Calculated properties

1. ordered Mg2PdSn0.5Ge0.5 in P-6m2, hexagonal: HSE12 electronic density of states near the Fermi level (within about 0.2 eV) 0.189 states/eV per atom
2. RuPtAgAl in F-43m, cubic: r²SCAN electronic density of states near the Fermi level (within about 0.2 eV) 0.876 states/eV per atom, average vF 3.699 10⁵ m/s
3. CaCuNiP2 in I-4m2, tetragonal: HSE12s+SOC electronic density of states near the Fermi level (within about 0.2 eV) 0.190 states/eV per atom
4. ScNb2Al in P4/mmm, tetragonal: LAK (remark: doubtful: the average over energy may be far from the value at the Fermi level itself, and can even change the other way) electronic density of states near the Fermi level (within about 0.2 eV) 0.641 states/eV per atom
5. TaRh2Al3 in P4/mmm, tetragonal: PBEsol electronic density of states near the Fermi level (within about 0.2 eV) 0.355 states/eV per atom, shear modulus (VRH average) 98.09 GPa, VRH Young's modulus 251.2 GPa, stiffness matrix element C11 331.9 GPa, stiffness matrix element C12 118.2 GPa, stiffness matrix element C13 142.7 GPa
6. Ti3Co2Ir3 in P-62m, hexagonal, -1.2% [0001] uniaxial strain: HISS electronic density of states near the Fermi level (within about 0.2 eV) 0.623 states/eV per atom, E_strained − E_unstrained 2.043 meV/atom, σ (uniaxial, tension positive) -4.018 GPa
7. ZrVC in Cmmm: HISS electronic density of states near the Fermi level (within about 0.2 eV) 0.450 states/eV per atom
8. TaMoS3Te in P3m1, +1% biaxial strain in the (0001) plane: r²SCAN+SOC (remark: doubtful: a missing or small moment may come from starting with too little spin, or none) electronic density of states near the Fermi level (within about 0.2 eV) 0.514 states/eV per atom, max. atomic spin moment ms 0.025 Bohr magnetons
9. TiCuAl2 in P4/mmm, on the lattice of ScCuAl2: LDA+SOC electronic density of states near the Fermi level (within about 0.2 eV) 0.540 states/eV per atom
10. Zr3Ti3Ga2P in P-62m, hexagonal: r²SCAN+SOC electronic density of states near the Fermi level (within about 0.2 eV) 0.657 states/eV per atom
11. Pt3Au in P-6m2, hexagonal: WC electronic density of states near the Fermi level (within about 0.2 eV) 1.389 states/eV per atom, average vF 3.469 10⁵ m/s
12. AuPd2Sn in P4/mmm, tetragonal: PBEsol electronic density of states near the Fermi level (within about 0.2 eV) 0.615 states/eV per atom, average vF 4.549 10⁵ m/s, shear modulus (VRH average) 37.44 GPa, VRH Young's modulus 104.5 GPa, stiffness matrix element C11 208.0 GPa, stiffness matrix element C12 135.4 GPa
13. CaNi3In2 in P6/mmm: revTPSS electronic density of states near the Fermi level (within about 0.2 eV) 0.426 states/eV per atom
14. Mg6PtIn2 in P-62m, hexagonal: HSE06 (remark: doubtful) electronic density of states near the Fermi level (within about 0.2 eV) 0.279 states/eV per atom
15. NiSn in P63/mmc, hexagonal: SG4 electronic density of states near the Fermi level (within about 0.2 eV) 0.524 states/eV per atom, average vF 6.930 10⁵ m/s
16. TaAg2Al3 in P4mm, tetragonal: WC electronic density of states near the Fermi level (within about 0.2 eV) 0.441 states/eV per atom
17. LaPtTe in P-6m2, hexagonal: HSE12 electronic density of states near the Fermi level (within about 0.2 eV) 0.552 states/eV per atom, average vF 4.701 10⁵ m/s, shear modulus (VRH average) 45.36 GPa, VRH Young's modulus 117.4 GPa, stiffness matrix element C11 188.2 GPa, stiffness matrix element C12 97.68 GPa
18. CaTiCu2 in P4/mmm, tetragonal: PBEsol electronic density of states near the Fermi level (within about 0.2 eV) 0.960 states/eV per atom, average vF 2.590 10⁵ m/s, degree of spin polarisation around EF 18.33 %, shear modulus (VRH average) 34.87 GPa, VRH Young's modulus 91.14 GPa, stiffness matrix element C11 109.3 GPa
19. ReB2-type RuB2 in P63/mmc, +2% uniaxial strain along [0001]: HSE06 electronic density of states near the Fermi level (within about 0.2 eV) 0.229 states/eV per atom, σ (uniaxial, tension positive) 16.25 GPa
20. nickel disilicide in Fm-3m, cubic, [110]–[001] shear strain: +4.5%: r²SCAN electronic density of states near the Fermi level (within about 0.2 eV) 0.283 states/eV per atom, average vF 6.345 10⁵ m/s, E_strained − E_unstrained 8.339 meV/atom, tangential stress 4.327 GPa
21. Ca2La4Pb2ON in I4/mmm, tetragonal: r²SCAN electronic density of states near the Fermi level (within about 0.2 eV) 0.647 states/eV per atom
22. YAsTe in P4/nmm, tetragonal: r²SCAN electronic density of states near the Fermi level (within about 0.2 eV) 0.337 states/eV per atom
23. La4CuIn3 in Pmm2, -0.5% uniaxial strain along [010]: PBEsol electronic density of states near the Fermi level (within about 0.2 eV) 1.064 states/eV per atom, E_strained − E_unstrained 0.064 meV/atom, σ (uniaxial, tension positive) -0.125 GPa
24. Ti2YS in R3m, rhombohedral, in the unit cell of Ti2InS: BEEF-vdW electronic density of states near the Fermi level (within about 0.2 eV) 1.016 states/eV per atom, average vF 2.115 10⁵ m/s
25. triiron aluminide in Fm-3m, cubic, +1% (001) biaxial strain: SCAN electronic density of states near the Fermi level (within about 0.2 eV) 0.685 states/eV per atom, average vF 3.711 10⁵ m/s, degree of spin polarisation around EF -47.86 %, max. atomic spin moment ms 2.505 Bohr magnetons, E_strained − E_unstrained -8.810 meV/atom, mean biaxial stress (tension positive) -4.628 GPa; vs experiment: unstrained Fe3Al (Fm-3m): ordered moment = 1.46 μB (for Fe, Fe II site, average)
26. ZrN in P-62m: OFR2 electronic density of states near the Fermi level (within about 0.2 eV) 0.679 states/eV per atom
27. IST in Immm, orthorhombic, in the unit cell of Sc3SbTe2: r²SCAN+D3(BJ)+SOC electronic density of states near the Fermi level (within about 0.2 eV) 0.250 states/eV per atom
28. cobalt diselenide in Pnnm, orthorhombic, in the unit cell of CoTe2: PBEsol (remark: doubtful) electronic density of states near the Fermi level (within about 0.2 eV) 0.596 states/eV per atom
29. Rh2Cu3 in I4/mmm, at 16 GPa: HSE06 electronic density of states near the Fermi level (within about 0.2 eV) 0.493 states/eV per atom, degree of spin polarisation around EF -44.19 %, max. atomic spin moment ms 0.965 Bohr magnetons
30. WMoN2 in Amm2: optB86b-vdW electronic density of states near the Fermi level (within about 0.2 eV) 0.547 states/eV per atom
31. ordered YScSe1.5S0.5 in Pm, monoclinic: r²SCAN electronic density of states near the Fermi level (within about 0.2 eV) 0.229 states/eV per atom
32. AuZnIn2 in P63/mmc, hexagonal: HSEsol (remark: doubtful: it relaxed to a cell whose proportions differ from the given one's by over 8%) electronic density of states near the Fermi level (within about 0.2 eV) 0.300 states/eV per atom